Task: estimate the PET-OMAD-S+D3(BJ) (machine-learned potential) result for monoclinic ordered YSc0.5Ga0.5N2 (Cm, No. 8) (remark: doubtful: the cell is unstable against strain in DFT).
Answer: shear modulus (Hill average) 86.54 GPa, Young's modulus (Hill average) 222.1 GPa, Poisson's ratio (Hill average) 0.283, longitudinal speed of sound in a polycrystal 6.947 km/s, transverse speed of sound in a polycrystal 3.822 km/s and elastic Debye temperature 550.8 K

Q: What does MACE-MPA-0 (machine-learned potential) give for cubic Hf3NbC4 (Pm-3m, No. 221)?
A: The shear modulus (Hill average) is 204.0 GPa, the Young's modulus (Hill average) is 497.4 GPa, the elastic constant C11 is 603.2 GPa, the elastic constant C12 is 141.7 GPa, the elastic constant C44 is 187.8 GPa and the Poisson's ratio (Hill average) is 0.220.